Calculated properties

PET-OMat-S (machine-learned potential) gives Nb5Pd2 (space group I4/mmm, tetragonal) a lowest Γ-point phonon frequency excluding acoustic modes (imaginary reported as negative) of 60.17 cm-1.
MACE-MPA-0 (machine-learned potential) gives TaNb2CrN2 (space group P4/nmm, tetragonal) a lowest Γ-point phonon frequency excluding acoustic modes (imaginary reported as negative) of 59.69 cm-1.
PET-MAD-S 1.6 (machine-learned potential) gives MgCdZn2Te4 (space group P3m1, trigonal) a lowest Γ-point phonon frequency excluding acoustic modes (imaginary reported as negative) of 26.75 cm-1.
DFT (PBEsol) gives Zr3C2O (space group C2/m) a lowest Γ-point phonon frequency excluding acoustic modes (imaginary reported as negative) of 174.0 cm-1.
r2SCAN meta-GGA predicts that Mn2CrGeN (space group I4/mcm, tetragonal) (remark: doubtful) has a lowest Γ-point phonon frequency excluding acoustic modes (imaginary reported as negative) of 77.41 cm-1.
DFT (PBEsol) predicts that half-Heusler ZrPdGe has a lowest Γ-point phonon frequency excluding acoustic modes (imaginary reported as negative) of 188.0 cm-1.
PET-OMat-S (machine-learned potential) gives CoAgAl2 (space group I-4m2, tetragonal) a lowest Γ-point phonon frequency excluding acoustic modes (imaginary reported as negative) of 141.3 cm-1.
PET-OMat-S (machine-learned potential) gives Ba3Sr3Ca (space group P63/m) a lowest Γ-point phonon frequency excluding acoustic modes (imaginary reported as negative) of 35.98 cm-1.